Simulation summary

Calculations on the ligand transfer F* + Sn(acac)2 → acac* + SnF(acac), which hands acac to a top Al atom (originally bonded to 6 F) on α-AlF3(01-12) at its sixfold site (1.92 nm² cell) with r²SCAN+rVV10 (remark: the product has a lower form) yield a length of the newly formed O-Al bond in the product of 1.76 angstrom.